compound & space group & method & volume per atom [Å³ per atom] \\
\hline
NaAgSiF$_6$ & P312, no. 149 & r²SCAN & 14 \\